formula & symmetry & method & maximum local magnetic moment [μB] & magnetization [T] & FM stabilisation energy against the most favourable competing order [meV per magnetic atom] \\
\hline
PbOs2O6 & P-31m, No. 162 & DFT (r2SCAN) & 1.14 & 0.00 & -279 \\
CaFeAlGe2 & P3m1, No. 156 & DFT (r2SCAN) & 3.10 & 0.00 & -174 \\